First-principles data

When an In atom (with a share of the trapped electrons; neighbours O at 2.11, 2.12, 2.22 and 2.41 Å; nearest metal In at 2.88 Å; 4.34 Å from the defect) at interstitial H (charge -1; as a hydroxyl; nearest metals Ga at 2.5 Å, Zn at 2.5 Å, In at 2.6 Å, In at 2.6 Å and Zn at 3.3 Å) in a-InGaZnO4 obtained at a quenching rate of 3 K ps⁻¹ is calculated with LAK on r2SCAN geometries (remark: such values missed their lab check, which had only other elements; a learned potential made the glass; it may ionize in a larger cell; metals trap two of the electrons, and in HSE06 such forms are almost never as stable as charge +1), the quadrupole coupling C_Q of ¹¹⁵In is -271 MHz and the field-gradient asymmetry η is 0.53.